Simulation summary

At the DFT (PBEsol) level, NiPd2Ti in P4/mmm shows a volume of 13.4 Å^3/atom.
At the DFT (r2SCAN) level, BaMg4Ga2Pb in P4/mmm shows a volume of 26.1 Å^3/atom.